Compound & Symmetry & Case & Functional & Result & experiment \\
\hline
AgS$_2$Te & Pmn2$_1$ & under 2 GPa pressure & vdW-DF-C09 & average DOS within approximately ±0.2 eV of the Fermi level 0.232 states/eV per atom & - \\
C$_3$Ta$_2$Zr & I4/mmm & ε_[100] = -1.2%, uniaxial & r2SCAN & average DOS within approximately ±0.2 eV of the Fermi level 0.286 states/eV per atom; elastic strain energy 2.634 meV per atom; axial stress under uniaxial loading (tensile positive) -6.021 GPa & - \\
Mo$_2$Ta$_5$ & R-3m & - & rSCAN & average DOS within approximately ±0.2 eV of the Fermi level 0.944 states/eV per atom & - \\
Ge$_2$Mg & P6/mmm & - & MS-B86bl & average DOS within approximately ±0.2 eV of the Fermi level 0.393 states/eV per atom; mean carrier speed at the Fermi energy 11.62 10⁵ m/s; relative total energy (R-3m phase taken as zero) 57.81 meV per atom & - \\
Ta3WC4 & Pm-3m & - & HSE06 & average DOS within approximately ±0.2 eV of the Fermi level 0.281 states/eV per atom & - \\
ScAg5As & P4/mmm & on the lattice of ScPd5As & SCAN+rVV10 & average DOS within approximately ±0.2 eV of the Fermi level 0.463 states/eV per atom & - \\
CeFO & P6$_3$/mmc & - & r2SCAN & average DOS within approximately ±0.2 eV of the Fermi level 1.627 states/eV per atom; spin polarization around the Fermi energy 100 %; highest spin magnetic moment among all atomic sites 0.968 Bohr magnetons & - \\
TiNbO4 & I-4m2 & +4.5% shear strain between [100] and [001] & r2SCAN & average DOS within approximately ±0.2 eV of the Fermi level 0.362 states/eV per atom; spin polarization around the Fermi energy 77.44 %; highest spin magnetic moment among all atomic sites 0.523 Bohr magnetons; elastic strain energy 0.439 meV per atom; shearing stress 0.835 GPa & - \\
anti-rutile NTi$_2$ & - & - & LDA & average DOS within approximately ±0.2 eV of the Fermi level 0.470 states/eV per atom & - \\
ordered SnS$_{0.2}$Te$_{0.8}$ & Imm2 & same cell size and shape as Ge$_5$STe$_4$ & LDA & average DOS within approximately ±0.2 eV of the Fermi level 0.154 states/eV per atom & - \\
BCo$_6$Hf$_2$ & Fm-3m & - & PBEsol & average DOS within approximately ±0.2 eV of the Fermi level 0.810 states/eV per atom; spin polarization around the Fermi energy 3.02 %; highest spin magnetic moment among all atomic sites 0.374 Bohr magnetons & - \\
Ag$_3$Al$_3$Co$_2$ & P4/mmm & under 2.5 GPa pressure & SCAN+rVV10 & average DOS within approximately ±0.2 eV of the Fermi level 0.335 states/eV per atom; spin polarization around the Fermi energy -12.61 %; highest spin magnetic moment among all atomic sites 1.208 Bohr magnetons & - \\
C15 Fe$_2$Zr & - & under biaxial strain of -1.5% in the (001) plane & LDA & average DOS within approximately ±0.2 eV of the Fermi level 1.106 states/eV per atom; spin polarization around the Fermi energy -15.57 %; highest spin magnetic moment among all atomic sites 1.574 Bohr magnetons & unstrained Fe2Zr (MgCu2 type, Fd-3m): ordered moment 1.56 μB (for Fe) \\
MoS$_2$Se$_2$Sn & C2/m & same cell size and shape as HfSnS$_2$Se$_2$ & r²SCAN+rVV10 & average DOS within approximately ±0.2 eV of the Fermi level 0.390 states/eV per atom; Voigt–Reuss–Hill shear modulus 15.68 GPa; aggregate Young's modulus Y (VRH) 36.65 GPa; Hill-averaged Poisson ratio 0.168 & - \\
CoMnNi$_2$Pt$_2$ & P2/m & - & HSE06 & average DOS within approximately ±0.2 eV of the Fermi level 0.184 states/eV per atom; spin polarization around the Fermi energy -0.19 %; highest spin magnetic moment among all atomic sites 4.096 Bohr magnetons & - \\
CuSiY & P4/nmm & - & TPSS & average DOS within approximately ±0.2 eV of the Fermi level 0.370 states/eV per atom & - \\
beta-MoGe2 & I4/mmm & +1.2% biaxial strain in the (100) plane & HSE06 & average DOS within approximately ±0.2 eV of the Fermi level 0.081 states/eV per atom & - \\
Ge$_2$NbSc$_2$Ti & P-4m2 & under biaxial strain of +3% in the (001) plane & OFR2 & average DOS within approximately ±0.2 eV of the Fermi level 0.663 states/eV per atom & - \\
Cu$_2$F$_6$RbTl & I422 & under 4 GPa pressure & PBEsol & average DOS within approximately ±0.2 eV of the Fermi level 0.321 states/eV per atom & - \\
AsLa$_4$SnTe$_2$ & P2/m & - & HSE06 & average DOS within approximately ±0.2 eV of the Fermi level 0.294 states/eV per atom & - \\
Au$_4$BSi & C2/m & - & PBEsol & average DOS within approximately ±0.2 eV of the Fermi level 0.334 states/eV per atom & - \\
CuSiTa & P6$_3$/mmc & - & HSE06 & average DOS within approximately ±0.2 eV of the Fermi level 0.218 states/eV per atom; Voigt–Reuss–Hill shear modulus 102.2 GPa; aggregate Young's modulus Y (VRH) 262.1 GPa; elastic tensor component C$_{11}$ 343.9 GPa; elastic tensor component C$_{12}$ 151.5 GPa; elastic tensor component C$_{13}$ 146.3 GPa & - \\
AlTiV & I4mm & - & PBEsol+SOC & average DOS within approximately ±0.2 eV of the Fermi level 1.226 states/eV per atom; highest spin magnetic moment among all atomic sites 0.427 Bohr magnetons; magnitude of the largest atomic orbital magnetic moment 0.007 Bohr magnetons & - \\
Al$_6$NiRh$_3$ & Amm2 & - & BEEF-vdW & average DOS within approximately ±0.2 eV of the Fermi level 0.452 states/eV per atom & - \\